Task: estimate the optB86b-vdW result for a freestanding sheet of HfSeTe [No. 156] (2 ML).
Answer: work function φ 4.97 eV

Task: estimate the rev-vdW-DF2 result for the PtCu2 (100) surface [No. 139] (5.5 Å slab).
Answer: work function φ 5.50 eV

Q: What does LDA give for a (11-20) film of NiCu (about 7 Å thick ({110} on the underlying cubic axes), with Ru for the outermost Cu)?
A: The work function φ is 4.52 eV.

Q: What does HSE06 give for the Ga4AlP2As3 (100) surface [No. 119] (7.9 Å slab)?
A: The calculated energy gap is 1.74 eV.

Q: What does AM05 give for the (110) surface of CoAuCuIn [F-43m] (6.4 Å film) (remark: doubtful)?
A: The spin polarization around the Fermi energy is -66.92 % and the maximum spin magnetic moment on a single atom is 1.335 Bohr magnetons.

Q: What does PBEsol give for the Mn2FeNi (110) surface [No. 123] (8.0 Å slab) (remark: doubtful)?
A: The nearest-neighbor distance averaged over all atoms is 2.374 Å, the extent of the slab's atomic coordinates along the surface normal is 6.264 Å and the minimum nearest-neighbour distance is 2.284 Å.

Task: estimate the LDA result for a (11-20) slab of YAlO3 (yttrium orthoaluminate) [No. 167] (10.6 Å slab).
Answer: ionization energy 6.84 eV

Q: What does PBE give for the point defect H_i^{×} in RuIr [No. 123] (32-atom supercell) (remark: doubtful: the result may have an error that comes from the set-up or the analysis)?
A: The density of states within about 0.4 eV of the Fermi energy is 0.874 states/eV per atom.

Q: What does PBEsol give for Si substituting for Ge in SnGe [C2/m] (under +4.5% of biaxial strain in the (010) plane, 5.56% Si)?
A: The a-axis lattice constant is 6.405 Å, the unit cell dimension b is 5.135 Å, the cell length c is 6.282 Å, the avg. dopant–NN distance (8 neighbors) is 2.911 Å and the relative change in mean atomic volume is -0.785 %.

Q: What does MACE-MPA-0 (machine-learned potential) give for NaLaHf2O6 [No. 121]?
A: The maximum zone-centre vibrational frequency of the computational cell is 780.5 cm⁻¹.

Q: What does vdW-DF-cx give for the point defect P_Te (next to 3 Ge and 3 Sb) in Ge2SbGaTe5 [No. 156] (5% P doping)?
A: The density of states within about 0.4 eV of the Fermi energy is 0.319 states/eV per atom.

Task: estimate the PBE result for ScInAl2N4 [No. 166].
Answer: lowest q = 0 optical phonon frequency ν_opt (minus sign if imaginary) 111.5 cm⁻¹, mean electronic dielectric constant ε_∞ 7.736, polarization-averaged long-wavelength refractive index 2.781 and n_e − n_o 0.040

Task: estimate the PBE result for a (11-20) slab of LaYO3 (lanthanum yttrium oxide) [No. 156] (5.7 Å slab).
Answer: calculated energy gap 2.44 eV

Q: What does AM05 give for the point defect Hf_i^{×} in HfMoC [No. 62] (24-atom supercell, referenced to the pure elements) (remark: doubtful: it includes the strain energy of another functional's geometry)?
A: The ΔE_f is 5.28 eV.

Task: estimate the revPBE result for a freestanding sheet of Al3BN4.
Answer: CBM depth below vacuum 2.28 eV

Task: estimate the r²SCAN result for the point defect V_Ga^{×} in a sheet of NiGa2S4 (nickel gallium sulfide) (28-atom supercell).
Answer: total magnetic moment per cell 5 Bohr magnetons and maximum spin magnetic moment on a single atom 1.197 Bohr magnetons